| Crystal | Case | Functional | Remark | Result |
|---|---|---|---|---|
| amorphous HfO2 with 6.7 OH/nm² | reaction FC6H4NH2* → FC6H4NH2 at a full inhibitor layer of FC6H4NH2 (bound by FC6H4NH2 + OH* → C6H5NF* + H2O; 3.3 per nm²), 1.19 nm² supercell | rev-vdW-DF2//r²SCAN+rVV10 | r2SCAN+rVV10 missed its lab check on layers' densities and losses; one patch of a glass that a learned potential made | reaction energy (to the adsorbed products) -0.06 eV; reaction energy (to the separated products) 1.06 eV; desorption energy of the gaseous product 1.13 eV |
| bare Cu(111) | reaction HfCl4 → HfCl3* + Cl* at a full inhibitor layer of 1,3-diisopropylimidazol-2-ylidene (bound by IiPr → IiPr*; 1.3 per nm²), less one molecule per cell,, 1.48 nm² cell, gas at 10 Pa | transition-state theory on r²SCAN+rVV10 | not checked against measurements; with estimated vibrations | Arrhenius activation energy of the reaction from the adsorbed state (250 °C) 0.24 eV; log10 of the prefactor of the reaction from the adsorbed state in s⁻¹ (250 °C) 13.1; log10 of the rate constant of the reaction from the adsorbed state in s⁻¹ (250 °C) 10.8; log10 of the reverse rate constant in s⁻¹ (250 °C) 11.2; log10 of the forward rate per site in s⁻¹, ignoring the reverse reaction (250 °C) 4.1 |
| W (110), bare | reaction [C4H9S]* + Ru(tmm)(CO)3 → [C4H9S]Ru(tmm)(CO)2* + CO (Ru(tmm)(CO)3 = tricarbonyl(trimethylenemethane)ruthenium) at a full inhibitor layer of butanethiol (bound by BuSH → C4H9S* + ½ H2; 6.1 per nm²), less one molecule per cell,, supercell area 1.48 nm², p_gas = 10 Pa | transition-state theory on r²SCAN+rVV10 | not checked against measurements; from a constrained structure, not a true saddle; the reference layer relaxed to a lower form; the separated products may be too high; the top may be a constrained point on the way into the layer; with estimated vibrations | log10 of the net rate per site in s⁻¹, ignoring competing reactions (150 °C) -22.7; log10 of the net rate per site in s⁻¹, ignoring competing reactions (250 °C) -18.7; log10 of the net rate per site in s⁻¹, ignoring competing reactions (350 °C) -15.9 |
| amorphous SiO2 with 4.1 OH/nm² | reaction O-H* + Ru(tmm)(CO)3 → O-Ru(CO)3(tmm·H)* (Ru(tmm)(CO)3 = tricarbonyl(trimethylenemethane)ruthenium) at a full inhibitor layer of 1,3-diisopropylimidazol-2-ylidene (bound by IiPr + H* → C9H17N2*; 0.7 per nm²), 1.45 nm² supercell | optB88-vdW//r²SCAN+rVV10 | not checked against measurements; one patch of a glass that a learned potential made; the slab has a lower form | transition-state energy (relative to the separated reactants) 0.17 eV; activation barrier (from the adsorbed state) 1.05 eV; shift of the transition-state energy by the inhibitor (inhibited less uninhibited surface, each at its best site) 0.27 eV; reaction energy (from the separated reactants to the adsorbed products) -1.02 eV |
| Ru (0001), bare | reaction Ru(tmm)(CO)3 → C7H5O3Ru* + H* (by C-H scission; Ru(tmm)(CO)3 = tricarbonyl(trimethylenemethane)ruthenium) at a full inhibitor layer of FC6H4NH2 (bound by FC6H4NH2 → C6H5NF* + ½ H2; 2.5 per nm²), less one molecule per cell,, supercell area 1.57 nm², p_gas = 10 Pa | transition-state theory on rev-vdW-DF2//r²SCAN+rVV10 | not checked against measurements; from a constrained structure, not a true saddle; the rate leaves out the wait in a deeper state, so may be far too fast; the top may be a constrained point on the way into the layer; with estimated vibrations | log10 of the rate constant of the reaction from the adsorbed state in s⁻¹ (250 °C) 7.4 |
| non-crystalline Si3N4 with areal densities of 4.3 F and 4.3 NH per square nanometre | reaction N-H* + Ru(dmbd)(CO)3 → N-Ru(CO)3(dmbd·H)* (Ru(dmbd)(CO)3 = tricarbonyl(2,3-dimethylbutadiene)ruthenium), supercell area 1.16 nm², p_gas = 10 Pa | transition-state theory on r²SCAN+rVV10 | this method missed its lab check on sticking probabilities; its edge-sharing tetrahedra may be unusually reactive; one patch of a glass that a learned potential made; the slab has a lower form; with estimated vibrations | log10 of the prefactor of the reaction from the adsorbed state in s⁻¹ (250 °C) 11.7; log10 of the rate constant of the reaction from the adsorbed state in s⁻¹ (250 °C) -5.3 |
| bare TiN(100) | Mo(CO)6 adsorbed on a full inhibitor layer of CF3COOH (bound by CF3COOH → C2O2F3* + ½ H2; 5.6 per nm²), less one molecule per cell,, 1.78 nm² cell, gas at 10 Pa | transition-state theory on optB88-vdW//r²SCAN+rVV10 | not checked against measurements; with estimated vibrations | log10 of the equilibrium fractional coverage by the intact molecule, ignoring reactions (250 °C) -4.8 |
| hydroxylated monoclinic ZrO2(-111) slab with 4.5 bridging OH groups per square nanometre, bearing the O-H* + MoOCl4 → O-MoOCl3* + HCl product | H2 adsorbed, supercell area 1.33 nm², p_gas = 10 Pa | transition-state theory on HSE06-D3(BJ)//r²SCAN+rVV10 | not checked against measurements | log10 of the equilibrium fractional coverage by the intact molecule, ignoring reactions (250 °C) -7.8 |
| hydroxylated hexagonal La2O3(0001) (10.0 OH/nm²) | reaction [C4H9S]* + MoCl5 → Cl* + [C4H9S]MoCl4 at a full inhibitor layer of butanethiol (bound by BuSH + OH* → C4H9S* + H2O; 5.8 per nm²), supercell area 1.20 nm², p_gas = 10 Pa | transition-state theory on optB88-vdW//r²SCAN+rVV10 | not checked against measurements; a higher saddle may lie on the way; an unconfirmed saddle; other bonds change too; the slab has a lower form; the surface has many forms, and lower ones may exist; with estimated vibrations | log10 of the net rate per site in s⁻¹, ignoring competing reactions (250 °C) -28.1; log10 of the net rate per site in s⁻¹, ignoring competing reactions (400 °C) -22.1; log10 of the net rate per site in s⁻¹, ignoring competing reactions (550 °C) -18.3 |
| Si(100)-(2×1), with one H on each dimer atom, carrying the product of Si-H* + MoCp2H2 → Si-MoH2(C5H5)* + CpH | reaction MoH2(C5H5)* + H2 → MoH3* + CpH, 1.18 nm² supercell | r²SCAN+rVV10 | the precursor's own reaction is doubtful; the saddle covers only part of the step | zero-point correction to the transition-state energy (relative to the separated reactants) 0.17 eV |
| Mo (110), bare | reaction C6H13S* → C6H13* + S* at a full inhibitor layer of hexanethiol (bound by HexSH → C6H13S* + ½ H2; 5.9 per nm²), 1.54 nm² supercell | transition-state theory on rev-vdW-DF2//r²SCAN+rVV10 | r2SCAN+rVV10 missed its lab check on layers' densities and losses; with estimated vibrations | Arrhenius activation energy of the forward reaction (250 °C) 0.73 eV; log10 of the rate constant of the forward reaction in s⁻¹ (250 °C) 6.5; log10 of the forward rate per site in s⁻¹, ignoring the reverse reaction (250 °C) 6.5 |
| disordered RuO2 layer on Ru(0001), with 3.8 OH per nm² (a model of ruthenium's native oxide) | MoCl5 adsorbed on a full inhibitor layer of aniline (bound by aniline + OH* → C6H6N* + H2O; 3.8 per nm²), 1.57 nm² cell, gas at 10 Pa | transition-state theory on optB88-vdW//r²SCAN+rVV10 | not checked against measurements; its electronic state is in doubt; one patch of a glass that a learned potential made; the adsorbed precursor is ionized, so this holds only at about one per cell; with estimated vibrations | log10 of the equilibrium fractional coverage by the intact molecule, ignoring reactions (400 °C) -5.5 |
| amorphous TiO2 with 4.1 OH per nm², carrying the product of O-H* + RuCp2 → O-Ru(C5H5)* + CpH | H2 adsorbed, 1.46 nm² cell, gas at 10 Pa | transition-state theory on optB88-vdW//r²SCAN+rVV10 | not checked against measurements; includes a rearrangement of the surface; one patch of a glass that a learned potential made | log10 of the equilibrium fractional coverage by the intact molecule, ignoring reactions (250 °C) -8.1 |